Crystal	Theory	Shortest Ta-Ta distance [Å]
Σ37 (750)[001] symmetric tilt grain boundary in bcc Ta	r2SCAN	2.61